Computed values

crystal & space group & functional & result \\
\hline
tetragonal FrCmTe₄ & #125 & r²SCAN+rVV10 & electron mass (in the ab plane) 0.55 m_e; electron mass (along c) 4.0 m_e \\
C2HO2Cl3 & P21/c & r²SCAN+rVV10 & electron mass (along a) 6.1 m_e; electron mass (along b) 12 m_e \\
tetragonal EuCa₂SbBr₃ & #123 & r²SCAN+rVV10 & electron mass (in the ab plane) 0.58 m_e; electron mass (along c) 0.29 m_e \\
RbHgScF6 & P312 & r²SCAN & electron mass (in the ab plane) 0.86 m_e; electron mass (along c) 1.4 m_e \\
orthorhombic Y₃PS₆ & #36 & r²SCAN & electron mass (along a) 0.99 m_e; electron mass (along c) 1.2 m_e; electron mass (along b) 2.5 m_e \\
hexagonal Bi₃InBa₃ & #176 & r²SCAN+rVV10 & electron mass (in the ab plane) 0.34 m_e; electron mass (along c) 0.48 m_e \\
MnCl2·2H2O & C2/m & r²SCAN+U+rVV10 & electron mass (at 19° from the normal to the ab plane) 0.39 m_e; electron mass (along b) 0.44 m_e; electron mass (at 19° from a) 0.49 m_e \\
WOF3 & C2/m & r²SCAN+U+rVV10 & electron mass (at 19° from [101]) 0.21 m_e; electron mass (at 19° from [10−1]) 1.2 m_e \\
orthorhombic GaMgBO₄ & #63 & r²SCAN & electron mass (along c) 0.30 m_e; electron mass (along b) 0.49 m_e; electron mass (along a) 0.52 m_e \\
rhombohedral RbMnN₃O₆ & #146 & r²SCAN+U & electron mass (in the ab plane) 10 m_e; electron mass (along c) 12 m_e \\
orthorhombic VZn₂O₄ & #74 & r²SCAN+U & electron mass (along c) 3.5 m_e; electron mass (along a) 6.9 m_e; electron mass (along b) 9.2 m_e \\
orthorhombic Er₂BaS₄ & #62 & r²SCAN & electron mass (along b) 0.29 m_e; electron mass (along c) 0.63 m_e; electron mass (along a) 1.0 m_e \\
ThSe2Cl2 & C2/m & r²SCAN+rVV10 & electron mass (along [10−1]) 0.17 m_e; electron mass (at 2° from [101]) 2.5 m_e; electron mass (along b) 25 m_e \\
Ba(N3)Cl & P21/m & r²SCAN & electron mass (at 2° from a) 0.66 m_e; electron mass (along b) 1.1 m_e; electron mass (at 2° from the normal to the ab plane) 2.1 m_e \\
triclinic C₁₆H₁₆N₂O₅Zn & #2 & r²SCAN+rVV10 & electron mass (at 11° from a) 20 m_e; electron mass (at 23° from b) 36 m_e \\
triclinic C₆H₁₀Cl₂N₂ & #2 & r²SCAN+rVV10 & electron mass (at 5° from [10−1]) 3.3 m_e; electron mass (at 21° from [1−10]) 6.4 m_e; electron mass (at 9° from [111]) 11 m_e \\
Rb2HgZr3O8 & R3m & r²SCAN & electron mass (in the ab plane) 0.49 m_e; electron mass (along c) 1.0 m_e \\
Cs2CaCl4 & I4/mmm & r²SCAN+rVV10 & electron mass (in the ab plane) 0.43 m_e; electron mass (along c) 0.50 m_e \\
orthorhombic C₆H₁₀N₂O₄ & #72 & r²SCAN+rVV10 & electron mass (along a) 2.8 m_e; electron mass (along c) 5.8 m_e \\
monoclinic CdTl₂Rb₂Br₆ & #12 & r²SCAN+rVV10 & electron mass (along b) 0.43 m_e; electron mass (at 3° from [101]) 0.58 m_e; electron mass (at 3° from [10−1]) 4.6 m_e \\
trigonal Sn₂Mg₆Ge & #164 & r²SCAN & electron mass (in the ab plane) 0.23 m_e; electron mass (along c) 0.82 m_e \\
triclinic P₂S₇ & #2 & r²SCAN+rVV10 & electron mass (at 8° from the normal to the bc plane) 0.85 m_e; electron mass (at 8° from b) 1.9 m_e; electron mass (at 2° from the normal to the ab plane) 32 m_e \\
orthorhombic WNbTlO₆ & #74 & r²SCAN & electron mass (along a) 0.78 m_e; electron mass (along c) 1.3 m_e; electron mass (along b) 1.5 m_e \\
tetragonal Sc₂Sr₃O₅Te & #123 & r²SCAN & electron mass (in the ab plane) 0.70 m_e; electron mass (along c) 0.33 m_e \\
triclinic C₁₆H₁₃ClO₂S & #2 & r²SCAN+rVV10 & electron mass (along [011]) 3.7 m_e; electron mass (at 16° from [110]) 18 m_e; electron mass (at 14° from [1−11]) 37 m_e \\
rhombohedral Sn₃MnBr₈ & #166 & r²SCAN+U+rVV10 & electron mass (in the ab plane) 0.39 m_e; electron mass (along c) 15 m_e \\
rhombohedral TaRb₃PoSe₃ & #160 & r²SCAN+rVV10 & electron mass (in the ab plane) 1.7 m_e; electron mass (along c) 0.89 m_e \\
monoclinic C₁₂H₁₄CdCl₄N₂ & #14 & r²SCAN+rVV10 & electron mass (along c) 5.2 m_e; electron mass (along b) 6.3 m_e \\
monoclinic ordered Cs₁.₅K₀.₅TcO₄ & #12 & r²SCAN & electron mass (along b) 3.5 m_e; electron mass (at 11° from a) 3.6 m_e; electron mass (at 11° from the normal to the ab plane) 5.5 m_e \\
TcCl3 & C2/m & r²SCAN+rVV10 & electron mass (along a) 1.1 m_e; electron mass (along b) 5.8 m_e \\
monoclinic Pa₂MgCa₃N₆ & #12 & r²SCAN & electron mass (along c) 0.52 m_e; electron mass (along b) 0.83 m_e; electron mass (normal to the bc plane) 4.9 m_e \\
monoclinic Ga₂Ag₂GeO₆ & #12 & r²SCAN & electron mass (at 5° from the normal to the ab plane) 0.32 m_e; electron mass (along b) 0.48 m_e; electron mass (at 5° from a) 0.49 m_e \\